| Crystal | Symmetry | Case | Theory | Result |
|---|---|---|---|---|
| hexagonal LaRh3Ga2 | P6/mmm, No. 191 | - | BEEF-vdW | DOS near E_F (about ±0.4 eV) 0.503 states/eV per atom |
| ordered InP0.75As0.25 | - | (11-20)-cut slab, slab thickness ca. 10 Å, Miller indices {110} in the underlying cubic lattice, N substitution at the outermost As positions | PBEsol+D3(BJ) | conduction band minimum below the vacuum level 4.23 eV |